Simulation summary

At the GGA-PBEsol level, monolayer Al<sub>2</sub>SeTe<sub>2</sub> in the α-In<sub>2</sub>Se<sub>3</sub> structure with atomic sequence Se–Al–Te–Al–Te from bottom to top (reversed form (fourfold metal above) on the polar form's lattice, polar form being the one with its fourfold metal below) (remark: not checked against measurements; the gap closes away from the polar form, so it's sensitive to the k-mesh) shows a total energy referenced to the polar state of 75.30 meV per 5-atom cell.

At the r2SCAN+rVV10 with HSE06 band edges + a hydrogenic model with r2SCAN's band mass level, S on Sb's site in Al4Sb3As (P-43m) (an ordered alloy) (remark: spin-orbit coupling matters here, and is left out; this method missed its lab check) shows a trap level E<sub>t</sub> − E<sub>v</sub> (+/0) of 1.40 eV and a trap depth E<sub>c</sub> − E<sub>t</sub> (+/0) of 0.02 eV.